DFT results

GGA-PBEsol predicts that SnSi2O6 (C222) has a unit cell dimension a of 5.217 angstrom, a b of 9.554 angstrom, a cell parameter along the c axis of 5.874 angstrom, a volumetric mass density of 3.073 g cm⁻³, a nearest-neighbor distance averaged over all atoms of 1.654 angstrom and a min. Sn–1NN distance of 1.928 angstrom.
r²SCAN gives TaNb2W3C5 (Cm) a unit cell dimension a of 5.417 angstrom, a b of 9.405 angstrom, a cell parameter along the c axis of 5.368 angstrom, a volumetric mass density of 12.66 g cm⁻³, a nearest-neighbor distance averaged over all atoms of 2.121 angstrom and a lattice parameter β (conventional cell) of 110.2 °.